DFT results

L12 Ni3Ge (Pm-3m), on the lattice of Ni3Mn by MS2 => magnetic moment 0.06 μB per atom
ZrS2 (P42/nmc) by DFT (LDA) => V/N 19.6 Å^3/atom